First-principles data

At the r²SCAN level, rocksalt NbC shows a density of states within about 0.4 eV of the Fermi level of 0.369 states/eV per atom. At the r²SCAN level, In on the Bi site (InBi) in Sr4GaBi in C2/c (1/4 substitution) shows a density of states within about 0.4 eV of the Fermi level of 0.671 states/eV per atom. According to v2-sregTM, cubic Laves phase TiCr2 has a density of states within about 0.4 eV of the Fermi level of 0.656 states/eV per atom. According to TM, Ba2Pd6BAs in R-3m has a density of states within about 0.4 eV of the Fermi level of 0.517 states/eV per atom. At the GGA-PBEsol level, Al on the Co site (AlCo) (site 2 of 4) in Co3Cu in P-6m2 (Al doping level: 4.17%) shows a density of states within about 0.4 eV of the Fermi level of 1.012 states/eV per atom, a spin polarisation near the Fermi level of -52.76 % and a largest spin moment on one atom of 1.649 μB. According to r²SCAN+rVV10, Lu substituting for Y in YTaN2 in R-3m (1 in 7) has a density of states within about 0.4 eV of the Fermi level of 0.317 states/eV per atom. According to HSE12s, a neutral Y monovacancy (VY) in Y2Sn3Sb in I41/amd (supercell of 24 atoms) has a density of states within about 0.4 eV of the Fermi level of 0.415 states/eV per atom. According to r²SCAN, Ni on the Ag site (NiAg) in CsAgF3 in C2/m (1/6 substitution) has a density of states within about 0.4 eV of the Fermi level of 0.236 states/eV per atom.